According to harmonic transition-state theory on RPBE//rev-vdW-DF2, the decomposition of adsorbed RuF to Ru and F adatoms on Ru(0001) precovered with 5.9 × 10¹⁴ N atoms/cm² (1.02 nm² cell) (remark: the layer rearranges into a higher form than its reference, and a lower one may exist) has a log10(k_f/s⁻¹) at 200 °C of -0.5, a log10(k_f/s⁻¹) at 300 °C of 1.7, a log10(k_f/s⁻¹) at 400 °C of 3.3 and a log10 of the reverse rate constant in s⁻¹ at 300 °C, per site at unit coverages of 10.0.